First-principles data

otherwise H-covered Si(110), reaction NH3(g) → NH2* + H* (dissociative adsorption) at two bonded surface atoms (bare Si and bare Si), 1.25 nm² cell / transition-state theory on HSE06-D3(BJ)//r²SCAN+rVV10 with a ωB97M-V cluster correction (remark: r2SCAN+rVV10 missed its lab check on barriers) / base-10 logarithm of the rate constant (s⁻¹) at 1000 °C, with the adsorbed state as the initial state 8.6
non-crystalline SiO₂ with 4.1 surface OH per nm², reaction O-H* + O-GaEt2* → (O)2GaEt* + C2H6 (later ligand exchange; following O-H* + GaEt3 → O-GaEt2* + C2H6; the grafted Ga is bonded to one O and one OH of the surface), cell cross-section 1.45 nm² parallel to the surface / transition-state theory on ωB97M-V//r²SCAN+rVV10 (remark: r2SCAN+rVV10 missed its lab check on barriers; one patch of a glass that a learned potential made) / log10 of k in 1/s for the activated step at a temperature of 100 °C -2.7 / log10 of k in 1/s for the activated step at a temperature of 200 °C 0.5 / log10 of k in 1/s for the activated step at a temperature of 300 °C 2.6 / log10 of k in 1/s for the activated step at a temperature of 400 °C 4.1
β-Si₃N₄(0001) with 6.0 surface NH₂ and 6.0 surface NH species per square nanometre, reaction Hf-N-H* + AlMe3 → Hf-N-AlMe2* + CH4 (next cycle's ligand exchange; following N-H* + HfCl4 → N-HfCl3* + HCl and then N-HfCl3* + NH3 → N-HfCl2(NH2)* + HCl and then N-HfCl2(NH2)* + NH3 → N-HfCl(NH2)2* + HCl and then N-HfCl(NH2)2* + NH3 → N-Hf(NH2)3* + HCl; the grafted Hf is bonded to one N and two NH2 of the surface), cell cross-section 1.50 nm² parallel to the surface / transition-state theory on HSE06-D3(BJ)//r²SCAN+rVV10 (remark: r2SCAN+rVV10 missed its lab check on barriers) / base-10 logarithm of the rate constant (s⁻¹) at 100 °C, with the adsorbed state as the initial state -4.2 / base-10 logarithm of the rate constant (s⁻¹) at 200 °C, with the adsorbed state as the initial state -0.7 / base-10 logarithm of the rate constant (s⁻¹) at 300 °C, with the adsorbed state as the initial state 1.6 / base-10 logarithm of the rate constant (s⁻¹) at 400 °C, with the adsorbed state as the initial state 3.2
otherwise hydrogen-terminated Si(110) surface, reaction Br* + H* → HBr(g) (recombinative desorption) at two bonded surface atoms (Si-Br and Ge-H), cell cross-section 1.25 nm² parallel to the surface / transition-state theory on rev-vdW-DF2//r²SCAN+rVV10 (remark: r2SCAN+rVV10 missed its lab check on barriers; the products lie above the transition state) / log10 of k in 1/s for the activated step at a temperature of 400 °C -2.0 / log10 of k in 1/s for the activated step at a temperature of 600 °C 1.6 / log10 of k in 1/s for the activated step at a temperature of 800 °C 3.9 / log10 of k in 1/s for the activated step at a temperature of 1000 °C 5.4
otherwise hydrogen-terminated 4H-SiC(0001̄) surface with steps one bilayer high, reaction Br* + H* → HBr(g) (recombinative desorption) at an atom of a step's edge and a top atom bonded to it (Si-Br and C-H), cell cross-section 2.62 nm² parallel to the surface / transition-state theory on rev-vdW-DF2//r²SCAN+rVV10 (remark: r2SCAN+rVV10 missed its lab check on barriers; the products lie above the transition state; the saddle may be that of another motion) / log10 of k in 1/s for the activated step at a temperature of 1100 °C 2.6 / log10 of k in 1/s for the activated step at a temperature of 1350 °C 4.6 / log10 of k in 1/s for the activated step at a temperature of 1600 °C 6.0
hydroxylated α-Al2O3(0001), with 15.3 bridging OH per nm², reaction Ru(chd)(CO)3 → Ru(chd)(CO)2* + CO (neutral ligand's displacement; chd = 1,3-cyclohexadiene), 1.37 nm² cell / transition-state theory on ωB97M-V//r²SCAN+rVV10 (remark: not checked against measurements; a higher saddle may lie on the way; a lower path may exist; the saddle may be that of another motion) / base-10 logarithm of the rate constant (s⁻¹) at 100 °C, with the adsorbed state as the initial state -12.3 / base-10 logarithm of the rate constant (s⁻¹) at 200 °C, with the adsorbed state as the initial state -6.8 / base-10 logarithm of the rate constant (s⁻¹) at 300 °C, with the adsorbed state as the initial state -3.2 / base-10 logarithm of the rate constant (s⁻¹) at 400 °C, with the adsorbed state as the initial state -0.7
Mo(110) at a terrace loading of 0.9 F/nm², etch step *MoO2F + *F → MoO2F2(g) (the Mo is an adatom, and takes F from the terrace), simulation cell with a 1.12 nm² cross-section parallel to the surface / transition-state theory on RPBE//r²SCAN+rVV10 (remark: not checked against measurements; the products lie above the transition state) / log10 of the rate constant of the barrier-crossing step at 25 °C, with k in s⁻¹ 1.9 / log10 of the rate constant of the barrier-crossing step at 250 °C, with k in s⁻¹ 6.4 / log10 of the rate constant of the barrier-crossing step at 600 °C, with k in s⁻¹ 8.8